Formula, Case, Method, Remark, Isotropic part of the ⁷⁵As hyperfine interaction [MHz], ⁷⁵As anisotropic hyperfine constant b (A∥ = a + 2b) [MHz]
gallium arsenide, "Ta in an interstitial position, charge +2, spin 3/2, about Td symmetry, nucleus: As with 4 Ga at 2.45 to 2.46 Å, 6.34 Å from the atom with the most spin, mean of 24 alike", DD-PBE0 on HSE06 geometries, the isotropic part lacks core polarization, 2.19, 0.41